Calculated properties

Compound, Space group, System, Theory, Remark, Surface energy per unit area [J/m²]
(101) Ag5Se4 surface, "I4/m, tetragonal", film 11.8 angstroms in thickness, DFT (r2SCAN), doubtful: it includes the strain energy of another functional's geometry, 0.1
(10-10) Bi2PtNi surface, "P-3m1, trigonal", film 11.1 angstroms in thickness, PET-OMat-S (machine-learned potential), -, 0.7